{"compound": "fluorine-terminated wurtzite ZnO(0001) with 5.6 F/nm² in bridging sites, after HF adsorption at 5.5 molecules/nm²", "system": "removal of one surface atom as ZnF2(g), periodic surface cell, 1.08 nm² in area", "method": "rev-vdW-DF2//r2SCAN+rVV10", "remark": "not checked against measurements; a rebuilt layer, which a real surface needn't reach; an upper bound; the polar slab has an unscreened field", "removal energy at the easiest site found, with any ligands taken from the surface [eV]": 3.93}
{"compound": "aluminum (111) surface, bare before adsorption, with 7.3 × 10¹⁴ Cl atoms/cm² adsorbed", "system": "removal of one surface atom as AlCl3(g), periodic surface cell, 0.83 nm² in area", "method": "RPBE//r2SCAN+rVV10", "remark": "not checked against measurements; a rebuilt layer, which a real surface needn't reach; an upper bound", "removal energy at the easiest site found, with any ligands taken from the surface [eV]": 0.57}
{"compound": "ruthenium (10-10) surface, bare before adsorption, with 17.4 × 10¹⁴ O atoms/cm² adsorbed", "system": "removal of one surface atom as Ru(g), periodic surface cell, 0.92 nm² in area", "method": "r2SCAN+rVV10", "remark": "not checked against measurements; a rebuilt layer, which a real surface needn't reach; an upper bound; r2SCAN+rVV10's magnetism here may be an artefact", "removal energy at the easiest site found, with any ligands taken from the surface [eV]": 8.15}
{"compound": "AlN(10-10), with one OH on each top Al and one H on each top N, after adsorbing 8.6 HCl per nm²", "system": "removal of one surface atom as AlCl3(g), 0.93 nm² cell", "method": "rev-vdW-DF2//r2SCAN+rVV10", "remark": "not checked against measurements; a rebuilt layer, which a real surface needn't reach; an upper bound; the starting surface has a lower form", "removal energy at the easiest site found, with any ligands taken from the surface [eV]": 2.16}
{"compound": "(2×1)-reconstructed Si(100) with one H on every dimer atom after H→Br exchange of 1.7 per nm²", "system": "removal of one surface atom as SiBr(g), periodic surface cell, 1.18 nm² in area", "method": "r2SCAN+rVV10", "remark": "not checked against measurements; an upper bound", "removal energy at the easiest site found, with any ligands taken from the surface [eV]": 6.35}
{"compound": "single-layer MoS2 after substitution of 8.6 S/nm² by F", "system": "removal of one surface atom as MoF6(g), periodic surface cell, 1.40 nm² in area", "method": "rev-vdW-DF2//r2SCAN+rVV10", "remark": "not checked against measurements; a rebuilt layer, which a real surface needn't reach; an upper bound; its electronic state is in doubt", "removal energy at the easiest site found, with any ligands taken from the surface [eV]": 11.13}
{"compound": "rearranged, initially bare m-HfO2(001) slab with O replaced at an areal density of 2.8 nm⁻² by 2 Br per O", "system": "removal of one surface atom as HfBr4(g), periodic surface cell, 1.05 nm² in area", "method": "r2SCAN+rVV10", "remark": "not checked against measurements; a rebuilt layer, which a real surface needn't reach; an upper bound", "removal energy at the easiest site found, with any ligands taken from the surface [eV]": 4.68}
{"compound": "F-covered Ge(100) at 12.5 F atoms/nm², starting from the clean p(2×2) buckled-dimer surface", "system": "removal of one surface atom as GeF(g), periodic surface cell, 1.28 nm² in area", "method": "r2SCAN+rVV10", "remark": "not checked against measurements; a rebuilt layer, which a real surface needn't reach; an upper bound", "removal energy at the easiest site found, with any ligands taken from the surface [eV]": 4.30}
{"compound": "copper (110) surface, bare before adsorption, with 8.4 × 10¹⁴ H atoms/cm² adsorbed", "system": "removal of one surface atom as Cu(g), periodic surface cell, 0.72 nm² in area", "method": "r2SCAN+rVV10", "remark": "not checked against measurements; an upper bound", "removal energy at the easiest site found, with any ligands taken from the surface [eV]": 4.33}
{"compound": "initially bare α-quartz SiO2(0001), closed by siloxane bridges, after replacing 7.0 O per nm² by 2 Cl each", "system": "removal of one surface atom as SiCl4(g), 1.44 nm² cell", "method": "r2SCAN+rVV10", "remark": "not checked against measurements; a rebuilt layer, which a real surface needn't reach; an upper bound", "removal energy at the easiest site found, with any ligands taken from the surface [eV]": 3.67}
{"compound": "nickel (110) surface, bare before adsorption, with 11.8 × 10¹⁴ H atoms/cm² adsorbed", "system": "removal of one surface atom as Ni(g), periodic surface cell, 0.68 nm² in area", "method": "rev-vdW-DF2//r2SCAN+rVV10", "remark": "not checked against measurements; an upper bound; its electronic state is in doubt", "removal energy at the easiest site found, with any ligands taken from the surface [eV]": 5.24}
{"compound": "reconstructed clean β-Ga2O3(010) surface after adsorption of 7.3 HBr molecules per nm²", "system": "removal of one surface atom as GaBr3(g), periodic surface cell, 1.37 nm² in area", "method": "rev-vdW-DF2//r2SCAN+rVV10", "remark": "not checked against measurements; a rebuilt layer, which a real surface needn't reach; an upper bound", "removal energy at the easiest site found, with any ligands taken from the surface [eV]": 1.08}
{"compound": "Si0.5Ge0.5(100)-(2×1), one Cl on each dimer atom, with 6.5 Cl nm⁻² subsequently substituted by F", "system": "removal of one surface atom as GeF4(g), periodic surface cell, 1.23 nm² in area", "method": "rev-vdW-DF2//r2SCAN+rVV10", "remark": "not checked against measurements; a rebuilt layer, which a real surface needn't reach; an upper bound; one random arrangement of the alloy", "removal energy at the easiest site found, with any ligands taken from the surface [eV]": 5.83}
{"compound": "bare InP(110) following chlorine adsorption, 4.1 × 10¹⁴ cm⁻² Cl added", "system": "removal of one surface atom as InCl(g), periodic surface cell, 1.47 nm² in area", "method": "rev-vdW-DF2//r2SCAN+rVV10", "remark": "not checked against measurements; a rebuilt layer, which a real surface needn't reach; an upper bound", "removal energy at the easiest site found, with any ligands taken from the surface [eV]": 2.00}
{"compound": "TiN(100), starting from the clean surface, with 5.6 N per nm² each exchanged for 2 O", "system": "removal of one surface atom as Ti(g), periodic surface cell, 0.71 nm² in area", "method": "rev-vdW-DF2//r2SCAN+rVV10", "remark": "not checked against measurements; a rebuilt layer, which a real surface needn't reach; an upper bound", "removal energy at the easiest site found, with any ligands taken from the surface [eV]": 8.23}
{"compound": "β-Si3N4(0001) precovered with 6.0 F nm⁻² and 6.0 NH nm⁻², with a further 5.3 HF nm⁻² adsorbed", "system": "removal of one surface atom as SiF4(g), periodic surface cell, 1.50 nm² in area", "method": "HSE06//r2SCAN+rVV10", "remark": "not checked against measurements; a rebuilt layer, which a real surface needn't reach; an upper bound", "removal energy at the easiest site found, with any ligands taken from the surface [eV]": 3.05}
{"compound": "hydroxylated α-Al2O3(0001) (15.3 nm⁻² bridging OH) with 5.8 nm⁻² adsorbed HF", "system": "removal of one surface atom as AlF3(g), periodic surface cell, 1.37 nm² in area", "method": "RPBE//r2SCAN+rVV10", "remark": "not checked against measurements; a rebuilt layer, which a real surface needn't reach; an upper bound", "removal energy at the easiest site found, with any ligands taken from the surface [eV]": 2.67}
{"compound": "bare RuAl(110) following hydrogen adsorption, 23.9 × 10¹⁴ cm⁻² H added", "system": "removal of one surface atom as AlH3(g), periodic surface cell, 1.00 nm² in area", "method": "rev-vdW-DF2//r2SCAN+rVV10", "remark": "not checked against measurements; an upper bound; its electronic state is in doubt; r2SCAN+rVV10's magnetism here may be an artefact", "removal energy at the easiest site found, with any ligands taken from the surface [eV]": 5.16}
{"compound": "GaN(0001) with 7.6 × 10¹⁴ HCl/cm² adsorbed on an initial termination of 75% Ga–OH and 25% Ga–H2O", "system": "removal of one surface atom as NH3(g), periodic surface cell, 1.05 nm² in area", "method": "HSE06//r2SCAN+rVV10", "remark": "not checked against measurements; a rebuilt layer, which a real surface needn't reach; an upper bound; the polar slab has an unscreened field; the starting surface has a lower form", "removal energy at the easiest site found, with any ligands taken from the surface [eV]": 1.52}
{"compound": "initially bare NiSi(010), in the setting Pnma, whose b is the shortest axis, after adsorbing 7.1 I per nm²", "system": "removal of one surface atom as NiI(g), 1.13 nm² cell", "method": "RPBE//r2SCAN+rVV10", "remark": "not checked against measurements; a rebuilt layer, which a real surface needn't reach; an upper bound; the starting surface has a lower form", "removal energy at the easiest site found, with any ligands taken from the surface [eV]": 3.67}
{"compound": "initially bare amorphous InGaZnO4, after replacing 3.4 O per nm² by 2 Br each", "system": "removal of one surface atom as GaBr3(g), 1.16 nm² cell", "method": "r2SCAN+rVV10", "remark": "not checked against measurements; a rebuilt layer, which a real surface needn't reach; an upper bound; one patch of a glass that a learned potential made", "removal energy at the easiest site found, with any ligands taken from the surface [eV]": 3.86}
{"compound": "bare NiAl(110) following chlorine adsorption, 17.3 × 10¹⁴ cm⁻² Cl added", "system": "removal of one surface atom as Ni(g), periodic surface cell, 0.92 nm² in area", "method": "RPBE//r2SCAN+rVV10", "remark": "not checked against measurements; a rebuilt layer, which a real surface needn't reach; an upper bound; r2SCAN+rVV10's magnetism here may be an artefact", "removal energy at the easiest site found, with any ligands taken from the surface [eV]": 3.99}
{"compound": "clean (101) surface of anatase TiO2 with 2.6 O nm⁻² exchanged for Br at a ratio of 2 Br per O", "system": "removal of one surface atom as TiBr4(g), periodic surface cell, 1.16 nm² in area", "method": "HSE06//r2SCAN+rVV10", "remark": "not checked against measurements; an upper bound", "removal energy at the easiest site found, with any ligands taken from the surface [eV]": 4.59}